Simulation summary

Formula	Symmetry	System	Theory	Remark	Result
rhombohedral La2GeI2	R-3m	2D sheet, 1-layer-thick film	r²SCAN+D3(BJ)	doubtful	harmonic average of the effective mass of holes over crystal directions 0.433 mₑ
monoclinic RaPtBr5Cl	Cm	-	mBEEF	-	harmonic average of the effective mass of holes over crystal directions 1.913 mₑ; formation energy referenced to the R-3m phases of RaPtCl6 and RaPtBr6 1.490 meV atom⁻¹
trigonal AlPSiS	P3m1	-	HLE16	-	harmonic average of the effective mass of holes over crystal directions 0.899 mₑ
3R-Lu2CCl2	-	2D sheet, 2 monolayers	TM	-	harmonic average of the effective mass of holes over crystal directions 0.741 mₑ
tetragonal Li3PO4 (lithium phosphate)	I-42m	-	PBEsol+D3(BJ)	doubtful	harmonic average of the effective mass of holes over crystal directions 6.473 mₑ
monoclinic BaSeAsPO8	Cm	-	BLYP+D3	doubtful	harmonic average of the effective mass of holes over crystal directions 3.400 mₑ
monoclinic In2SnBr2I2	C2/m	-	DFT-r2SCAN	doubtful	harmonic average of the effective mass of holes over crystal directions 0.764 mₑ
trigonal Y2SSeH2	P-3m1	-	WC	-	harmonic average of the effective mass of holes over crystal directions 0.220 mₑ